formula, space group, case, method, nearest Br–Cu separation [Å], Br offset from the closest perfect-lattice Cu position (a vacancy) [Å]
Cu, Fm-3m, "interstitial Br, most stable site, Br next to 6 Cu, host Cu displaced off the lattice sites", r²SCAN, 2.19, 1.13